Computed values

According to the study of a defect (r²SCAN+rVV10, against HSE06's band edges), interstitial H in K2TlBiSe3 (P213) has a formation energy of interstitial H⁺ at the valence-band top of 0.35 eV.